compound & space group & theory & ΔHf [eV/atom] \\
\hline
Ti3Ag2ZnGa6 intermetallic & P4/mmm & r2SCAN+rVV10 & -0.34 \\
Zn3In3As4Te2 & P-4m2 & r2SCAN+rVV10 & -0.35 \\
ordered Hf0.5Ti0.5N & R-3m & DFT (r2SCAN) & -1.89 \\
Hf3ReOsHg2 & Cmcm & DFT (r2SCAN) & -0.35 \\
BiRhO3 (bismuth rhodium oxide) & Cmcm & hybrid DFT (HSE06) & -1.00 \\
ScAsO3 & Pnma & DFT (r2SCAN) & -2.48 \\
Ca2Ir2Sn intermetallic & C2/c & DFT (PBEsol) & -0.54 \\
Be7C2N2 & Pmma & DFT (r2SCAN) & -0.65 \\
Pt2SbTe3 & C2/m & DFT (r2SCAN) & -0.43 \\
Na2Li6CeO6 & R-3 & DFT (r2SCAN) & -2.26 \\
K2(SH)(SeH) & Pm & r2SCAN+rVV10 & -0.87 \\
Ru3BiSb5 (ruthenium bismuth antimonide) & Pmn2_1 & r2SCAN+rVV10 & -0.23 \\
Pb2Sc5Zr2N6 (lead scandium zirconium nitride) & P6_3/mmc & r2SCAN+rVV10 & -1.78 \\
Ni2VPb & P4/nmm & DFT (r2SCAN) & 0.00 \\
Gd8AgGa7O24 (gadolinium silver gallium oxide) & P1 & DFT (r2SCAN) & -2.79 \\
Lu3O (lutetium oxide) & P-3m1 & DFT (r2SCAN) & -1.54 \\
BiCu2SbS4 & P2_1/c & r2SCAN+rVV10 & -0.35 \\
NaHfO(AsO4) & Pna2_1 & DFT (r2SCAN) & -2.44 \\
BeZrTe (beryllium zirconium telluride) & Cmcm & DFT (r2SCAN) & -0.75 \\
GaAlP2 & P-4m2 & hybrid DFT (HSE06) & -0.63 \\
AgHfF6 (silver hafnium fluoride) & C2/m & r2SCAN+rVV10 & -2.96 \\
Sc2HfGe3 (scandium hafnium germanide) & Cmcm & DFT (r2SCAN) & -0.83 \\
Hg3In2O6 & P63/mcm & DFT (r2SCAN) & -0.95 \\
Zr5Sn2N4 (zirconium tin nitride) & P-3m1 & DFT (r2SCAN) & -1.42 \\
Y2ThNi2 intermetallic & Immm & DFT (r2SCAN) & -0.33 \\
K4AlSe3 (potassium aluminum selenide) & C2/m & r2SCAN+rVV10 & -1.24 \\
Sr7Cu16ZnO24 (strontium copper zinc oxide) & P1 & r2SCAN+U & -1.49 \\
Mo3Fe3SiP2 & P-62m & DFT (r2SCAN) & -0.38 \\
Sr24WSi7O8 & Pm & r2SCAN+rVV10 & -1.38 \\
Cs2CuAsSe4 & I-4 & hybrid DFT (HSE06) & -0.70 \\
Ni11Ir24Sb & Pmmm & DFT (r2SCAN) & 0.04 \\
Bi5As11O23 & P1 & DFT (r2SCAN) & -1.26 \\